DFT results

Q: What does DFT (r2SCAN) give for Ba1 Ga3 Mn1 (No. 221)?
A: The electrons per atom (filled shells, Ga 4p) is 2.2 and the band centre from the Fermi level (filled shells, Ga 4p) is -2.12 eV.

Task: estimate the DFT (r2SCAN) result for Ti7 Zn3 (No. 12).
Answer: log moment slope with log volume 2.60 and hydrostatic bulk modulus 104 GPa

Q: What does r2SCAN+U give for VSb3(PO4)4 (Pm)?
A: The electron mass (at 2° from a) is 11 m_e, the electron mass (along b) is 26 m_e and the electron mass (at 2° from the normal to the ab plane) is 38 m_e.

Task: estimate the hybrid DFT (HSE06) result for Cs1 P1 Sr1 (No. 129).
Answer: calculated least direct gap 2.12 eV and calculated band gap with spin-orbit coupling 1.97 eV

Q: What does r2SCAN+rVV10 give for Bi1 F3 N2 (No. 11)?
A: The hole mass (along a) is 2.0 m_e and the hole mass (along b) is 2.4 m_e.

Task: estimate the DFT (r2SCAN) result for Al3 Ir1 Ni1 Pd1 Zr3 (No. 174).
Answer: interband ε2 (3 eV) 15 and interband ε2 (5 eV) 10

Q: What does hybrid DFT (HSE06) give for Al2 Rb2 Sb3 (No. 12)?
A: The calculated band gap with spin-orbit coupling is 0.00 eV.

Task: estimate the DFT (r2SCAN) result for Al1 Ru4 Sc3 (No. 47).
Answer: absorption of a small sphere in water (400 to 700 nm) 17 μm²/μm³ and absorption of a small sphere in water (700 to 1350 nm) 6.8 μm²/μm³